DFT results

We ran AM05 on V<sub>3</sub>Fe (space group Pm-3n, no. 223) and found that its formation enthalpy is -0.21 eV atom⁻¹.

We ran MACE-MPA-0 (machine-learned potential) on α-WB (space group I41/amd) and found that its formation enthalpy is -0.39 eV atom⁻¹. Measurements on it find a formation enthalpy of -0.343 eV/atom (tetragonal, 298 K).

When Sc3Cu2Zn (space group P4/mmm) is calculated with MACE-MPA-0 (machine-learned potential), the formation enthalpy is -0.31 eV atom⁻¹.

When Y<sub>2</sub>InO (space group R-3m, no. 166) is calculated with PBEsol, the formation enthalpy is -1.71 eV atom⁻¹.

We ran r²SCAN on Na<sub>3</sub>InI<sub>6</sub> (space group R-3, no. 148) and found that its formation enthalpy is -1.24 eV atom⁻¹.

When Hf4ZnGaC2 (space group P-6m2) is calculated with TPSS, the formation enthalpy is -0.74 eV atom⁻¹.

We ran OFR2 on RhPtCuAl (space group Pmmm, no. 47) and found that its formation enthalpy is -0.60 eV atom⁻¹.

When Sr4NBiO (space group I4mm) is calculated with r2SCAN+D3(BJ) (remark: doubtful: it includes the strain energy of another functional's geometry), the formation enthalpy is -1.34 eV atom⁻¹.

We ran LDA on Hg2Mg3S3Te2 (space group R3m) (remark: doubtful: it includes the strain energy of another functional's geometry) and found that its formation enthalpy is -0.78 eV atom⁻¹.

We ran MACE-MPA-0+D3(BJ) (machine-learned potential) on Hg<sub>2</sub>SeS (space group P1, no. 1) and found that its formation enthalpy is -0.20 eV atom⁻¹.

We ran PET-MAD-S 1.6 (machine-learned potential) on Zn<sub>2</sub>Cd<sub>3</sub>SSe<sub>4</sub> (space group Imm2, no. 44) and found that its formation enthalpy is -0.81 eV atom⁻¹.

When GeHgSe<sub>2</sub> (space group R3m, no. 160) is calculated with r2SCAN+rVV10, the formation enthalpy is -0.05 eV atom⁻¹.

When SBN50 (space group P2/m, no. 10) is calculated with r²SCAN, the formation enthalpy is -3.11 eV atom⁻¹.

We ran PET-MAD-S 1.6 (machine-learned potential) on Pd<sub>6</sub>CuAg<sub>2</sub>Zn<sub>3</sub> (space group P-1, no. 2) and found that its formation enthalpy is -0.27 eV atom⁻¹.

When AuScS2 (space group R-3m) is calculated with PBEsol, the formation enthalpy is -1.20 eV atom⁻¹.

When Ta<sub>2</sub>MoPd (space group P4/mmm, no. 123) is calculated with PBEsol, the formation enthalpy is -0.21 eV atom⁻¹.